First-principles data

crystal; space group; method; result
CuNiAs2; P-3m1; r²SCAN; "mean Bader charge (Ni) 0.07 e; mean Bader charge (Cu) 0.29 e; mean Bader charge (As) -0.18 e"
FeAg2TeO6; R-3; r2SCAN+U; states at Fermi level with spin-orbit coupling 0.61 per eV per atom
Zn4Au3PdCa2; P-4m2; r²SCAN; "electrons per atom (filled shells, Pd 4d) 9.6; band centre from the Fermi level (filled shells, Pd 4d) -2.97 eV; electrons per atom (filled shells, Au 5d) 9.8; band centre from the Fermi level (filled shells, Au 5d) -5.04 eV; electrons per atom (filled shells, Zn 3d) 10; band centre from the Fermi level (filled shells, Zn 3d) -7.53 eV"
Na2Ag(CO3)2; P21/c; r²SCAN; "nearest neighbours (C–O) 1.26 Å; nearest neighbours (Ag–O) 2.12 Å; nearest neighbours (Na–O) 2.36 Å"